Calculated properties

According to RPBE, Hf diffusion in bulk fcc Rh (remark: the same calculation in r2SCAN missed its lab check) has a migration barrier of the pair of substitutional Hf and a vacancy on Rh sites of 1.71 eV.